B2MnY [Pnma], double counting: fixed, bands: r2scan, kelvin: 600 / r2SCAN+DMFT at 600 K with a fixed double counting, paramagnetic / energy gap from paramagnetic DMFT 0.0 eV / largest persistent on-site moment along one axis in the paramagnetic DMFT solution 0.31 Bohr magnetons / maximum DMFT instantaneous local moment √⟨m_z²⟩ 1.97 Bohr magnetons
LuMgTiH7 [P-1] / r2SCAN+rVV10 / D_calc 5.17 g/cm^3 / energy above the convex hull of competing phases 47 meV per atom / cohesive energy per atom 3.26 eV atom⁻¹ / total DOS at the Fermi energy 0.09 per eV per atom
Fe3GaK4O8 [Cc] / PBE0 / average volume per atom 15.3 Å³ per atom
Cr6MgSn [Cmcm] / r2SCAN meta-GGA / average volume per atom 15.9 Å³ per atom
Ti2VFe3 [P63/mmc] / DFT (PBEsol) (remark: the magnetic order is undecided) / largest local moment 0.89 Bohr magnetons / J_s 0.00 T / abs((N_↑ − N_↓)/(N_↑ + N_↓)) at E_F 0.00 % / energy of the lowest non-ferromagnetic order relative to the ferromagnetic state -3 meV per magnetic atom
Al3Sb3Si4 [Pm], nonmagnetic calculation / r2SCAN+rVV10 / average volume per atom 25.6 Å³ per atom
Zn3ScN3 [P63/mmc] / r2SCAN meta-GGA / net magnetization 0.00 μ_B/atom
KMoO2 [R-3m] / HSE06 hybrid DFT / theoretical smallest direct gap 2.98 eV / D_calc 5.18 g/cm^3 / energy above the convex hull of competing phases 239 meV per atom
FeTe2Tl [C2/c] / HSE06 hybrid DFT / theoretical E_gap 1.19 eV; vs experiment: FeTe2Tl (phase not stated): band gap 0.42 eV (electrical conductivity vs temperature)
As2KMn4NaTe2 [Amm2] / r2SCAN+rVV10 / enthalpy of formation -0.68 eV atom⁻¹
Nb11O13 [P4/mmm] / r2SCAN meta-GGA / average volume per atom 12.4 Å³ per atom
chalcopyrite InLiSe2 [I-42d] / G0W0 with the Wannier-Mott model (from r2SCAN) (remark: with the binding by the Wannier-Mott model) / theoretical G0W0+BSE optical gap 3.04 eV; vs experiment: InLiSe2 (orthorhombic, Pna21): band gap 2.86 eV (direct)
Mo2O5 [I41/amd] / r2SCAN meta-GGA / enthalpy of formation -2.04 eV atom⁻¹
Ni4O8Zn [R-3m] / r2SCAN+U / enthalpy of formation -0.95 eV atom⁻¹
K2Se3Sn2 [Pmmn], (111)-oriented surface / r2SCAN+rVV10 (remark: perhaps lowered by a distortion) / surface energy per unit area 0.23 J m⁻²
GeN4Si2 [P-3] / r2SCAN meta-GGA / average volume per atom 11.0 Å³ per atom
CoGaGe [P4/nmm] / r2SCAN meta-GGA / average volume per atom 14.2 Å³ per atom
BaBeC2O6 [I-42d] / HSE06 hybrid DFT / average volume per atom 12.6 Å³ per atom
Cu3RuSi3 [P21/m] / r2SCAN meta-GGA / D_calc 6.99 g/cm^3 / cohesive energy per atom 4.76 eV atom⁻¹ / total DOS at the Fermi energy 0.214 per eV per atom
Ge3O8Si [Cmmm] / Slack's formula on r2SCAN's elastic constants / κ_L (Slack, 300 K) 35.7 W/m-K
Cu4SnTe4 [I-4], no spin / r2SCAN+rVV10 / theoretical E_gap 0.00 eV
MgV3O4 [Pm-3m] / r2SCAN+U / enthalpy of formation -2.34 eV atom⁻¹
AlNb2Ti [P42/mmc] / r2SCAN meta-GGA / D_calc 6.30 g/cm^3 / energy above the convex hull of competing phases 51 meV per atom / cohesive energy per atom 5.52 eV atom⁻¹ / total DOS at the Fermi energy 1.11 per eV per atom
BiCsMoSe5 [P21] / r2SCAN meta-GGA / average volume per atom 31.9 Å³ per atom